Simulation summary

| compound | symmetry | case | functional | remark | result |
|---|---|---|---|---|---|
| Ru(0001) with 6.0×10¹⁴ cm⁻² Cl adsorbed on the terrace | - | etch step *RuCl3 + *Cl → RuCl4(g) (the Ru is an adatom, and takes Cl from the terrace), 1.01 nm² supercell | r2SCAN+rVV10 | not checked against measurements; a structure isn't fully relaxed; the open-shell product is less sure | reaction energy (to the separated products) 4.52 eV; desorption energy of the gaseous product 5.00 eV |
| wurtzite GaN | P63mc | vacancy of Ga next to interstitial H, charge 0, spin 1, about Cs symmetry, nucleus: H with 1 N at 1.03 Å, part of the defect, 2.73 Å from the atom with the most spin | HSE06 | - | principal ¹H hyperfine value (smallest in size) 0.91 MHz; principal ¹H hyperfine value (middle in size) -2.68 MHz; principal ¹H hyperfine value (largest in size) 3.46 MHz |
| the gas-phase reaction Si(iPr)(NMe2)3 → SiH(NMe2)3 + propene | - | - | transition-state theory on r2SCAN-D4//PBE0-D3(BJ) | not checked against measurements | log10 of the high-pressure rate constant in s⁻¹ (200 °C) -24.5; log10 of the high-pressure rate constant in s⁻¹ (300 °C) -18.0; log10 of the high-pressure rate constant in s⁻¹ (400 °C) -13.4 |
| the aqueous equilibrium [Au(NH3)(H2O)3]³⁺ ⇌ [Au(NH3)(OH)(H2O)2]²⁺ + H⁺ | - | - | ωB97M-V/SMD//B3LYP-D4 with 12 explicit outer waters | this method missed its lab check; the method's mean absolute error on like measurements is 1.6 log units | pKa at 25 °C -2.4; standard Gibbs energy of reaction at 25 °C -13.5 kJ/mol |
| GaInZnO4 | R3m, #160 | Br replacing O, Wyckoff 3a site, coordinated by 1 Ga and 3 Zn, mean neighbour distance 1.98 Å | DD-RSH-CAM | a further charge may be stable; this method missed its lab check | highest stable charge 1 e; lowest stable charge 0.00 e |
| O vacancy near the SiO2/polar-GaN interfaces | - | amorphous SiO2 on GaN(000-1) (N face), interface no. 2, 4.1 Å from the interface into the SiO2, site with 2 Si nearest neighbours | r²SCAN | one site in one model; a metastable level in HSE06; the same calculation in HSE06 missed its lab check | transition level above valence band of GaN (+2/+1) 0.38 eV; transition level above valence band of GaN (+1/0) 0.34 eV |
| RhCp(CO)2 adsorbed on Rh(211) | - | - | RPBE//rev-vdW-DF2 | the same calculation in rev-vdW-DF2 missed its lab check on binding energies; a bond is so stretched that an adsorbate may be little more than its pieces | harmonic free energy of adsorption at 10 Pa (200 °C) -1.19 eV; harmonic free energy of adsorption at 10 Pa (300 °C) -0.89 eV; harmonic free energy of adsorption at 10 Pa (400 °C) -0.60 eV |
| tetragonal (P42/nmc) Hf0.5Zr0.5O2 with In on 12.5% of the cation sites and compensating vacancies on 3.12% of the O sites | - | stress-free, one quasi-random Hf14Zr14In4O62 cell | HSE06 | the same calculation in r2SCAN+rVV10 missed its lab check; the tetragonal cell is distorted, and is tetragonal only on average; the cell is held, and may deform if free; linear only in small fields; functionals disagree widely | mean static permittivity (at fixed strain) 29.9; lowest principal static permittivity (at fixed strain) 21.1; middle principal static permittivity (at fixed strain) 31.1; highest principal static permittivity (at fixed strain) 37.3 |
| TiB2 | P6/mmm, #191 | Cu hopping between interstitial positions | r²SCAN | not checked against measurements | migration barrier (within the (001) plane) 1.01 eV; migration barrier (in all three dimensions) 1.83 eV; energy of the true interstitial above the lowest form, where it takes a host atom's site 0.63 eV; migration barrier as a true interstitial, never resting on a host atom's site 0.38 eV |
| methylated amorphous SiO2 with 2.8 Si-CH3/nm² and 1.4 OH/nm² (model of SiOCH) | - | SiH2I2 adsorbed, surface cell area 1.45 nm² | transition-state theory on optB88-vdW//r2SCAN+rVV10 | not checked against measurements; one patch of a glass that a learned potential made; the slab may have a lower form | Arrhenius activation energy of molecular desorption (250 °C) 0.67 eV; log10 of the rate constant of molecular desorption in s⁻¹ (150 °C) 9.0; log10 of the rate constant of molecular desorption in s⁻¹ (250 °C) 10.5; log10 of the rate constant of molecular desorption in s⁻¹ (350 °C) 11.6; log10 of the rate constant of molecular desorption in s⁻¹ (450 °C) 12.3 |
| aqueous half-reaction [Te(OH)6] + 2 H⁺ + 2 e⁻ ⇌ [TeO(OH)2(H2O)2] + H2O | - | - | r2SCAN-D4/SMD//B3LYP-D4 with 12 explicit outer waters | the method's mean absolute error on like measurements is 0.30 V | standard reduction potential vs SHE 0.82 V |
| the Σ5 (001) twist grain boundary in rock-salt TiC | - | - | r2SCAN + Landauer transport | this method missed its lab check on pure metals' clean boundaries | specific resistance 39.4 fΩ m²; mean electron reflection probability 92.3 %; Landauer conductance per area 0.02339 ×10¹⁵ S/m² |
| clean silicon (001) surface with a 2×1 reconstruction | - | reaction SiHCl3(g) → SiCl3* + H* (dissociative adsorption) at neighbouring atoms of two dimers in one row (bare Si and bare Si), 2.36 nm² supercell | HSE06-D3(BJ)//r2SCAN+rVV10 | not checked against measurements; the path was followed in a higher electronic state | reaction energy (from the separated reactants to the product) -2.51 eV |
| alpha-Al2O3 | - | complex of La replacing Al and an interstitial H atom, charge -1, C1 symmetry, local vibrational mode: the highest of 3 | HSE06 at r2SCAN's lattice | - | harmonic wavenumber (80-site cell, one k-point) 2021 cm-1 |
| polar o-HfO2 with 12.5% of the cations replaced by La and 3.12% of the O sites left vacant as compensation | - | fully relaxed, one Hf28La4O62 special quasirandom structure (SQS), single-domain, x_1 along the long axis and x_3 along P, with P referenced to fluorite | r²SCAN | not checked against measurements | piezoelectric constant e33 -0.30 C/m²; piezoelectric constant e31 -1.28 C/m²; piezoelectric constant e32 -1.15 C/m²; piezoelectric constant e15 -0.20 C/m²; piezoelectric constant e24 0.58 C/m² |
| H-covered Ge(001)-2×1, with its top layer of Si | - | band of the twist of SiH2 bonded to two Ge (2 modes per cell) at the reacting site before the step H* + H* → H2(g) (with both atoms from the first of two neighbouring top atoms that aren't dimerised (SiH-H and SiH-H); each site atom also has an outer H), 2.6 nm² surface cell | rev-vdW-DF2 | - | harmonic wavenumber (intensity-weighted mean) 567 cm-1 |
| gaseous PHCl | - | name: chlorohydridophosphorus | ωB97X-D3(BJ) | - | Hirshfeld charge on the P atom 0.10 e; Hirshfeld charge on the H atom -0.01 e; Hirshfeld charge on the Cl atom -0.09 e; Hirshfeld spin population on the P atom 0.83; Hirshfeld spin population on the H atom 0.03; Hirshfeld spin population on the Cl atom 0.14 |
| bare (101) surface of anatase TiO2 | - | surface O atom (bonded to H and 2 Ti; donating an H bond to Br; level with the adsorbate-free surface's top heavy atom) beside reacted HBr (split into Br (on Ti) and H (on O)), surface concentration Γ = 0.86 nm⁻² | HSE06 ΔSCF on r2SCAN+rVV10 geometries | its lab check passed, but had no case like this; other products may be lower | core-level O 1s binding energy (from the vacuum level of the adsorbate-free surface, calibrated to one measured line) 537.24 eV; core-level O 1s binding-energy shift (relative to the substrate's own line) 1.59 eV |
| SiHOC(CH3)(CHC(CH3)(O))* → SiOC(CH3)(CHC(CH3)(O))* + H* on Mo(321) | - | - | r2SCAN+rVV10//rev-vdW-DF2 | the same calculation in rev-vdW-DF2 missed its lab check | activation barrier from the adsorbed reactant 0.04 eV |
| isolated slab with 8 metal-atom layers built from bulk P42/nmc ZrO2 in the (112) orientation | - | top and bottom surfaces each with 1 H2O added per 37 Å², Miller indices of the 3.6 × 3.6 × 5.2 Å cell | r2SCAN+rVV10 | not checked against measurements; it may have no barrier to the lower form; sensitive to the arrangement of H; only metastable; the k-mesh can miss a band edge | ionisation energy (mean of both faces) 7.29 eV; electron affinity (mean of both faces) 2.83 eV; theoretical band gap (counting any surface states) 4.46 eV |
| Sn atom dissolved interstitially in amorphous Cu50Ta50 | - | inserted into the largest voids, then relaxed, average over sites | RPBE on r2SCAN geometries | not checked against measurements; a learned potential made the glass; other atoms move most in some hops | solution energy at the easiest hop's saddle (against bulk Sn) 1.72 eV |
| Ni | Fm-3m | in shear on (110) along [1-10], other stresses relaxed | PBEsol | - | true shear stress (at 1.4% shear strain) 0.96 GPa; true shear stress (at 3.5% shear strain) 2.39 GPa; true shear stress (at 7% shear strain) 4.49 GPa; true shear stress (at 10.5% shear strain) 6.14 GPa; true shear stress (at 14% shear strain) 7.22 GPa; true shear stress (at 17.5% shear strain) 7.57 GPa |
| gas-phase protolysis Mo(CH2CHCH2)Cp(CO)2 + N2H4 → Mo(CH2CHCH2)(NH2NH)(CO)2 + CpH | - | - | ωB97M-V//ωB97X-D3(BJ) | - | Eckart tunneling factor at the highest transition state (100 °C) 2; Eckart tunneling factor at the highest transition state (200 °C) 1.6; Eckart tunneling factor at the highest transition state (300 °C) 1.4; Eckart tunneling factor at the highest transition state (400 °C) 1.3 |
| (001) face of bare monoclinic WO3 | - | ordered monolayer of the phosphonic acid C11H25O3P (R-PO(OH)2 → RPO3H* + H*, R = undecyl, H* on a surface anion) | BEEF-vdW on rev-vdW-DF2 geometries | not checked against measurements; a small difference, which magnifies errors; at one density or more, protons moved, so the layer isn't quite the equation's product | reaction energy per added molecule (on going from 1.84 to 3.69 per nm², negative if favourable) -1.7 eV |